When HfV2O5 (space group Cmcm) is calculated with r²SCAN+U+rVV10, the mean atomic volume is 12.2 A^3/atom.
When Ba2Sr2BiSbTe (space group P212121) is calculated with optB86b-vdW, the mean atomic volume is 38.2 A^3/atom.
When Pb2HfO4 (space group Pbam) is calculated with r²SCAN+rVV10, the mean atomic volume is 17.5 A^3/atom.
When Ba3MgTe4 (space group P21/m) is calculated with r2SCAN, the mean atomic volume is 39.6 A^3/atom.
When magnesium selenide (space group Fm-3m) is calculated with r2SCAN, the mean atomic volume is 28.3 A^3/atom.
We ran r²SCAN+rVV10 on ScCr2As2 (space group P-3m1) and found that its mean atomic volume is 17.3 A^3/atom.
We ran r²SCAN+rVV10 on CrTi3Se6S2 (space group R-3m) and found that its mean atomic volume is 21.0 A^3/atom.
When Ta2VN5 (space group P-1) is calculated with r2SCAN, the mean atomic volume is 12.1 A^3/atom.